CdGaAsS (#160), under biaxial strain of +2% in the (0001) plane by GW (G₀W₀@HSE06) -> theoretical band gap E_g 1.6 eV